PBEsol on r2SCAN geometries gives the mean line of the regular N atoms inside the electrode in a stack of TaN(001)–amorphous Al₂O₃–TaN(001) junction with O added at an areal density of 4.8 nm⁻² (remark: one small model of the interface; the stack has a lower, rebuilt form) a standard deviation over atoms of the initial-state N 1s shift of 0.10 eV.